Simulation summary

With PBEsol at r²SCAN's lattice, we obtain for the point defect C$_{O}$ in corundum (alumina) (defect charge -2, C1 point symmetry) a mean distance from C to 3 Al neighbours (for the defect's C) of 1.903 Å.